Computed values

[HSE06+D3] C22H17N (space group C2), at 3 GPa: distance from hydrogen to the furthest atom in its first coordination sphere = 1.081 Å, relative volume change = -13.90 %